Simulation summary

According to RPBE//r²SCAN+rVV10, the etch step (*O)SiF3 + *Si-F → *O-*Si + SiF4(g) (SiF4 leaving, with a neighbour's F; once the site has reacted with 2 HF) on SiO2(101) (α-cristobalite) with 4.9 F nm⁻² (1.63 nm² cell) (remark: not checked against measurements) has a reaction energy with the products still adsorbed of 2.47 eV.